First-principles data

compound; symmetry; case; functional; calculated VBM–CBM gap [eV]
Na3PS4; P-421c; at 3 GPa; DFT-LDA; 1.84
In4Al2P3Sb3; Cm; +1.5% biaxial strain in the (001) plane; r2SCAN meta-GGA; 0.29